DFT results

* Rb5AgSb2 (R-3m): MS1 calculated largest eigenvalue gap in the neighborhood of the Fermi level 1.211 eV, calculated HOMO-LUMO energy gap ΔE$_{HL}$ 1.211 eV